formula	symmetry	system	theory	remark	core-level Y 3d binding-energy shift (relative to the same site in the perfect crystal) [eV]	core-level Y 3d binding-energy shift (relative to the mean over Y's sites in the perfect crystal) [eV]
cubic Y2O3	Ia-3	vacancy of O next to a vacancy of O, charge 0, atom: Y with 4 O at 2.26 to 2.29 Å, 2.3 Å from the defect	HSE06 ΔSCF on r²SCAN geometries	such values missed their lab check, which had only other elements	-0.89	-0.91